At the r2SCAN-D4//ωB97X-D3(BJ) level, electron-impact ion-pair formation from gas-phase Zn(SiH₃)₂ yielding Zn(SiH₃)⁺ and SiH₃⁻ (remark: not checked against measurements) shows a thermochemical threshold energy at 0 K of 8.46 eV.
At the HSE06 on r2SCAN geometries level, an In atom (bonded to 6 O; 3.72 Å from the defect) at an O vacancy (charge 0; the missing O was bonded to 4 In; nearest metals In at 1.8 Å, In at 2.0 Å, In at 2.6 Å, In at 3.0 Å and In at 3.7 Å) in am-In₂O₃ (remark: such values missed their lab check, which had only other elements; a learned potential made the glass; it may ionize in a larger cell) shows a quadrupole coupling C_Q of ¹¹⁵In of 169 MHz.
According to r2SCAN, a Ga atom (bonded to 4 O; 3.91 Å from the defect) at an O vacancy holding two H (charge +2; as one H on metal and a hydroxyl; the missing O was bonded to 1 In and 2 Ga; nearest metals Ga at 1.8 Å, Ga at 1.9 Å, In at 2.4 Å, Ga at 3.4 Å and In at 3.8 Å) in In-Ga-O in the amorphous phase (In:Ga at. ratio 1:1) (remark: not checked against measurements; a learned potential made the glass; without the cell's charged background, about 0.2 eV higher per unit of positive charge; with the core hole its sign may differ) has an initial-state Ga 1s binding-energy shift (relative to its element's mean in the defect-free film) of 0.15 eV and an initial-state Ga 1s binding-energy shift (relative to the same atom without the defect) of -0.02 eV.
According to ωB97M-V/C-PCM//B3LYP-D4, the cleavage of the Si–O bond in the borosilicate glass model cluster Si(OH)₃–OB(OH)₂ by aqueous HF in the presence of H₃O⁺ (associative mechanism, 3 additional explicit waters, preformed etchant complex at 1 mol/L) (remark: this method missed its lab check; the change with temperature is unreliable) has a log10 of the Eyring rate per bond in s⁻¹ (80 °C, 1 mol/L of preassociated etchant) of 3.2.
According to harmonic transition-state theory on optB88-vdW//rev-vdW-DF2, the reaction Rh(cod)* + O* → Rh* + cyclo[CH(O)CH2CH2CHCHCH2CH2CH]* on Rh(111) (cod: 1,5-cyclooctadiene) (remark: the same calculation in rev-vdW-DF2 missed its lab check on barriers; a much lower path may exist; only an estimate, as no saddle converged) has a log10 of the forward rate constant in s⁻¹ (200 °C, per site at unit coverages) of -14.4, a log10 of the forward rate constant in s⁻¹ (300 °C, per site at unit coverages) of -9.9, a log10 of the forward rate constant in s⁻¹ (400 °C, per site at unit coverages) of -6.7 and a log10 of the backward rate constant in s⁻¹ (300 °C, per site at unit coverages) of 4.7.
According to ωB97M-V/SMD//B3LYP-D4, the first intermediate in the aqueous cleavage of the Si-Si bond of SiF3-SiH3 (a cluster model of silicon) by OH⁻ (3 further explicit waters, etchant at 1 mol/L, associative path; at this point: adduct) has a Si-Si Wiberg bond order (bond to the leaving group) of 0.90, an intrinsic atomic orbital charge on the central Si of 1.65 e, an intrinsic atomic orbital charge on the leaving Si of 0.29 e and a Si-O Wiberg bond order (new bond) of 0.45.
According to rev-vdW-DF2, adsorbed Al(C₂H₅)₃I on Al-terminated Al₃Ti(110) has a net Bader charge on the adsorbate of -0.78 e, a work function change on adsorption (one adsorbate per 1.4 nm²) of -0.14 eV and a highest harmonic wavenumber of the adsorbate of 3000 cm-1.
At the r2SCAN+rVV10 level, Lu-doped zinc-blende Al₀.₇₅Sc₀.₂₅N (8.33% of cations replaced) (zero pressure, one Al₃₂Sc₁₂Lu₄N₄₈ SQS) (remark: not checked against measurements) shows an energy relative to the wurtzite phase of 118.7 meV per formula unit.